Computed values

When the surface reaction Al(CH3)F_ads → Al(CH3)_ads + F_ads on single-crystal Rh(111) is calculated with RPBE//rev-vdW-DF2 (remark: this method puts whole depositions too far uphill), the reaction energy with each species adsorbed separately is 1.27 eV.

When the reaction SiMe3(NMe2) → SiMe3* + NMe2* (SiMe3(NMe2) = (dimethylamino)trimethylsilane) on amorphous Al2O3 with 7.2 OH per nm² (1.11 nm² cell) is calculated with ωB97M-V//r2SCAN+rVV10 (remark: not checked against measurements; one patch of a glass that a learned potential made; the slab has a lower form), the ΔE, separated reactants → adsorbed products is -0.09 eV.

When the elementary step CHCHCC* + * → C2H2* + C2* on Si-terminated CoSi2(111) is calculated with optB88-vdW//rev-vdW-DF2 (remark: not checked against measurements), the reaction energy with each species adsorbed separately is 0.11 eV.

We ran RPBE//rev-vdW-DF2 on the reaction CH2C* + O* → CHC* + OH* on Mo(111) (remark: not checked against measurements) and found that its reaction energy with each species adsorbed separately is -0.10 eV.